DFT results

Crystal; Space group; Case; Method; Remark; Static ε_r; observed
H4PF; P63mc; -; DFT (PBE); -; 40; -
trigonal ordered Cd0.5Zn0.5Te; P3m1, no. 156; -; DFT (PBEsol); doubtful; 12; -
Al3P2As; P3m1; -1.2% biaxial strain in the (0001) plane; DFT (PBEsol); -; 11; -
trigonal Ga2AlAs3; P3m1, no. 156; -; DFT (PBEsol); doubtful; 15; -
vacancy-ordered double perovskite Cs2TeCl6; -; -; DFT (PBEsol); -; 7; -
monoclinic ordered Sn0.125Si0.875C; Pm, no. 6; -; DFT (r2SCAN); -; 10; -
rock-salt LiI; -; -; DFT (PBEsol); -; 14; static permittivity 16.85
forsterite (Mg2SiO4); -; -; DFT (PBEsol); -; 7; static permittivity 6.2 (forsterite, 298 K)